DFT results

ScGaN2 (space group Cm, #8) by PBEsol → mean distance from Ga to its 4 nearest neighbours 1.985 Å, mean distance from Sc to its 4 nearest neighbours 2.096 Å